With HSE06-D3(BJ)//r²SCAN+rVV10, we obtain for the reaction O-H* + SiMe2(OMe)2 → O-SiMe2(OMe)* + MeOH (first ligand exchange) on (101) face of α-cristobalite (SiO2) bearing 4.9 single silanols (≡Si–OH) per square nanometre (cell area 1.63 nm²) (remark: not checked against measurements) an E_ads before reaction (negative = bound) of -1.00 eV, a reaction energy after byproduct desorption, relative to the separated reactants of -0.60 eV, a ΔE_rxn (separated reactants → separated products, best site found) of -0.75 eV, a reaction energy ΔE from non-interacting reactants to adsorbed products, desorption not included of -1.24 eV and a desorption energy of the gaseous byproduct of 0.64 eV.